{"formula": "GaN(0001) with adsorbed H", "case": "neutral Sn atom on Ga's site, three out of four top-layer atoms carry H, 1.05 nm² simulation cell", "xc": "rev-vdW-DF2//r2SCAN+rVV10", "remark": "r2SCAN+rVV10 missed its lab check; the polar slab has an unscreened field; the reference has a trapped carrier, so it depends on that one's depth", "segregation energy from the fifth atomic layer to the top atomic layer (a covered site) (negative if favourable) [eV]": -0.98, "segregation energy from the fifth atomic layer to the top atomic layer (a threefold site) (negative if favourable) [eV]": -1.56, "segregation energy from the fifth atomic layer to the third atomic layer (negative if favourable) [eV]": -0.37}
{"formula": "AlN(0001) with adsorbed H", "case": "neutral B atom on Al's site, three out of four top-layer atoms carry H, 1.00 nm² simulation cell", "xc": "rev-vdW-DF2//r2SCAN+rVV10", "remark": "r2SCAN+rVV10 missed its lab check", "segregation energy from the fifth atomic layer to the top atomic layer (a covered site) (negative if favourable) [eV]": -0.93, "segregation energy from the fifth atomic layer to the top atomic layer (a threefold site) (negative if favourable) [eV]": -1.22, "segregation energy from the fifth atomic layer to the third atomic layer (negative if favourable) [eV]": -0.19}